(110)-oriented ordered ZrIn$_{0.5}$Al$_{0.5}$ surface (Pmmm, orthorhombic), 5.0 Å film by SG4 → surface energy per unit area 1.65 J/m^2
SnGe$_5$Se$_3$Te$_3$ (Cm, monoclinic), $\mathrm{Vac_{Ge}}^{×}$ defect (site 1 of 5), 36-atom cell, from the pure elements by DFT-r2SCAN → ΔE$_f$ 0.49 eV
Ni$_7$Au$_2$ (P$\bar{3}$1m, trigonal), $\mathrm{Vac_{Au}}^{×}$ defect, 27-atom cell, Au-rich by DFT-PBEsol → ΔE$_f$ 0.52 eV
Hf$_2$Ge (I4/mcm, tetragonal), $\mathrm{Ti_{Hf}}$ defect, 1 in 16 by DFT-HSE06 → ΔE$_{sub}$ 0.36 eV
ScHf3Al8 (P3m1), Pb substituting for Al (site 3 of 4), 1 in 24 by DFT (LDA) → N(E) within ~0.4 eV of E$_F$ 0.412 states/eV per atom
Ti$_2$MoCu (P4/mmm, tetragonal) by DFT-r2SCAN → unit cell dimension a 3.178 Å, unit-cell edge length c 5.969 Å
Sr3In7Ga4 (P-1), neutral Sr-on-In antisite (5-fold site), 28-atom cell by DFT-r2SCAN (remark: doubtful: a reported test of magnetic order or of stability may not show what is said of it) → max. displacement of host atoms 2.074 Å
ZrNbB$_2$ (Amm2, orthorhombic), $\mathrm{Vac_{Zr}}^{×}$ defect, 28-atom cell by r2SCAN+D3(BJ)-ATM → N(E) within ~0.4 eV of E$_F$ 0.418 states/eV per atom
CdGeO3 (C2/c), (001) surface, 10.5 Å film by DFT (LDA) → ionization energy 6.81 eV
Au$_2$Ag$_8$InSn (P$\bar{1}$, triclinic) by DFT-r2SCAN → volume 18.2 A^3/atom
CrB-type WB by BLYP → N(E) within ~0.4 eV of E$_F$ 0.385 states/eV per atom
ordered K$_{1.5}$Na$_{1.5}$Bi (P3m1, trigonal) by DFT-HSE06 → ΔE$_f$ -0.45 eV/atom
(010)-oriented HfNb$_2$B$_4$ surface (Immm, orthorhombic), 8.3 Å film by DFT-HSE06 (remark: doubtful: it includes the strain energy of another functional's geometry) → surface energy per unit area 4.29 J/m^2
HfMoSb (I4/mmm, tetragonal) by PET-OMat-S (machine-learned potential) → K$_0$ 110 GPa
ScZrSnC (P-6m2) by HSE03 → calculated energy band gap 0.00 eV
ordered Sn$_{0.5}$Ge$_{0.5}$SSe (P2$_1$/m, monoclinic) by DFT-r2SCAN → reciprocal of the direction-averaged inverse hole effective mass 0.586 m₀
(010)-oriented La$_6$GeSe$_5$ surface (C2/m, monoclinic), 12.8 Å film by DFT-HSE06 → calculated energy band gap 0.00 eV
K$_2$Li$_3$AgV$_2$O$_8$ (P$\bar{4}$, tetragonal) by LAK (remark: doubtful: it includes the strain energy of another functional's geometry) → ΔE$_f$ -2.33 eV/atom
(110)-oriented CrMn$_2$Ni surface (P4/mmm, tetragonal), 4.1 Å film by DFT-r2SCAN (remark: doubtful) → N(E) within ~0.2 eV of E$_F$ 0.592 states/eV per atom, spin polarisation near the Fermi level -34.91 %, largest local spin magnetic moment μ$_{spin}$ 3.533 μB
Y2PtAl6Ge4 (R-3m), As substituting for Ge (7-fold site), 1 in 16 by DFT-PBEsol → N(E) within ~0.4 eV of E$_F$ 0.260 states/eV per atom
(11$\bar{2}$0)-oriented Y$_4$RuCu$_2$Zn surface (R$\bar{3}$m, rhombohedral), 9.7 Å film by DFT-r2SCAN → mean NN distance 2.816 Å, height difference between the highest and lowest nuclei in the film 7.639 Å, shortest interatomic distance 2.723 Å
(001)-oriented UTcC$_2$ surface (Pnma, orthorhombic), 5.5 Å film by DFT-r2SCAN → surface energy per unit area 2.74 J/m^2
HfSnS$_3$Se (Imm2, orthorhombic) by DFT-PBEsol → ΔE$_f$ -0.92 eV/atom
Nb$_3$O$_2$N (P4/mmm, tetragonal) by MACE-MPA-0 (machine-learned potential) → E$_{mix}$ (ref. NbO and NbN, both Pm$\bar{3}$m) 25.75 meV atom⁻¹